Simulation summary

compound & space group & functional & Vickers hardness (empirical estimate) [GPa] & longitudinal speed of sound in a polycrystal [km/s] & transverse speed of sound in a polycrystal [km/s] & elastic Debye temperature [K] \\
\hline
SiSn & F-43m & DFT (r2SCAN) & 6.386 & 5.176 & 3.072 & 336.8 \\